hafnium zirconate [Pc], yttrium–tungsten defect pair (Y<sub>Zr</sub>–W<sub>Hf</sub>), ordered alloy; PBE0 (remark: some electrons of W_Hf–Y_Zr(-7) may be the host's own; W_Hf–Y_Zr(-7) may not be converged; some electrons of W_Hf(-6) may be the host's own; W_Hf(-6) may not be converged; the host may rearrange around W_Hf(-6)); E<sub>b</sub> (positive if bound) for W<sub>Hf</sub>′′′′′′ + Y<sub>Zr</sub>′ → (W<sub>Hf</sub>–Y<sub>Zr</sub>)′′′′′′′ -0.37 eV